Q: What does harmonic transition-state theory on RPBE//rev-vdW-DF2 give for the reaction SiH$_{3}$CH$_{3}$* → SiH$_{2}$CH$_{3}$* + H* on Ru/Si-terminated CsCl-type RuSi(110) with 2.1 trimethylenemethane (tmm) per nm² preadsorbed (0.97 nm² cell, tmm: trimethylenemethane) (remark: it may split as it lands)?
A: The log₁₀ of the forward rate constant k$_{f}$ (s⁻¹) at 200 °C is 6.9, the log₁₀ of the forward rate constant k$_{f}$ (s⁻¹) at 300 °C is 8.0 and the log₁₀ of the forward rate constant k$_{f}$ (s⁻¹) at 400 °C is 8.7.

Q: What does CCSD(T)//ωB97X-D3(BJ) give for dissociative ionization of gaseous TaCl$_{3}$Br$_{2}$ into TaCl$_{3}$Br + Br⁺ + 2 e⁻ by electron impact (remark: not checked against measurements)?
A: The E$_{th}$ (thermochemical, 0 K) is 14.57 eV.

Q: What does r²SCAN ΔSCF on r²SCAN+rVV10 geometries give for a W atom (in F5W; bonded to 5 F, and to N and O of the surface) of reacted WF6 (split into F5H2NW (with NH2 from the slab, on Hf and O) and F (on Hf)) on aminated m-HfO$_{2}$(001) surface with bridging NH$_{2}$ and bridging OH coverages of 3.8 and 3.8 nm⁻², respectively (0.95 nm⁻² coverage) (remark: not checked against measurements; the surface is metastable, as it has a lower form; other products may be lower; less sure, as electrons probably drifted into a level that the hole pulls down; less sure for a transition metal in a compound)?
A: The XPS chemical shift of W 4f7/2 vs. W bonded to 6 F in WF$_{6}$(g) is -4.53 eV and the final-state effect on the W 4f7/2 core-electron binding energy shift from W bonded to 6 F in gaseous WF$_{6}$ is -2.09 eV.

Task: estimate the HSE06 ΔSCF result for an O atom (bonded to 4 Ga at 1.91 to 2.08 Å; 0.2 Å from the defect's centre; 1.4 Å into the GaN from the interface at the Ga face (0001) of GaN) at an N vacancy (charge +3; 1.3 Å into the GaN from the interface at the Ga face (0001) of GaN) in a stack of SiO$_{2}$/GaN (polar faces) (remark: atoms' shifts narrowly missed their lab check; one small model of the interface; includes a wider rearrangement of the stack; atoms move off their sites; includes this model's interface dipole; not converged with the cell's size).
Answer: O 1s binding energy shift relative to the average inside the defect-free amorphous SiO$_{2}$ 1.41 eV

Task: estimate the PBEsol ΔSCF on HSE06 geometries result for an As atom (bonded to 3 Ga at 2.42 to 2.46 Å; 0.0 Å from the defect's centre; 0.7 Å into the GaAs from the interface) at an As dangling bond (backed by three Ga) (charge -1; 0.7 Å into the GaAs from the interface) in a stack of GaAs(110) with an overlayer of HfO$_{2}$ (remark: atoms' shifts narrowly missed their lab check; one small model of the interface).
Answer: As 3d binding energy shift referenced to the average in the interior of defect-free GaAs -0.67 eV, initial-state contribution to the As 3d core-level shift relative to the mean line position inside defect-free GaAs -0.71 eV and screening part of ΔBE(As 3d) vs. avg. BE inside defect-free GaAs 0.04 eV

Q: What does r²SCAN ΔSCF on r²SCAN+rVV10 geometries give for an F atom (in F5W; bonded to W; F-W 1.83 Å; one of 3 alike) of the adsorbed product of the step WF6 → WF5* + F* on bare GaN(10-10) (coverage 1.01 per nm²) (remark: its lab check passed, but had no case like this; the product may have lower forms; less sure, as electrons probably drifted into a level that the hole pulls down)?
A: The F 1s core ionization energy (relative to the vacuum level of the surface with no adsorbate, calibrated using one experimental peak) is 690.46 eV.

Task: estimate the HSE06-D3(BJ)//r²SCAN+rVV10 result for the reaction O-Sn(NMe2)(OH)2* + H2O → O-Sn(OH)3* + HNMe2 (co-reactant's ligand exchange; following O-H* + Sn(NMe2)4 → O-Sn(NMe2)3* + HNMe2 and then O-Sn(NMe2)3* + H2O → O-Sn(NMe2)2(OH)* + HNMe2 and then O-Sn(NMe2)2(OH)* + H2O → O-Sn(NMe2)(OH)2* + HNMe2; the grafted Sn is bonded to one O of the surface) on α-cristobalite SiO$_{2}$(101) with a single-silanol density of 4.9 nm⁻² (1.63 nm² supercell) (remark: not checked against measurements).
Answer: adsorption energy E$_{ads}$ of the reactant (negative = exothermic) -0.61 eV, E$_{rxn}$ (non-interacting reactants to non-interacting products) -0.02 eV, energy of the adsorbed products relative to the separated reactants, prior to desorption -1.23 eV and volatile by-product desorption energy 1.21 eV

Task: estimate the rev-vdW-DF2 on r²SCAN+rVV10 geometries result for the reaction Ge-Se + HF → Ge-F + H-Se of one molecule with one Ge-Se bond in amorphous GeSe2 (mean over 3 typical bonds) (remark: the same calculation in r2SCAN+rVV10 missed its lab check on reaction energies; a learned potential made the glass; at some sites it includes a lasting rearrangement of the glass).
Answer: energy change on reaction, starting from the free gas and the gas-free glass (negative when favoured) 0.32 eV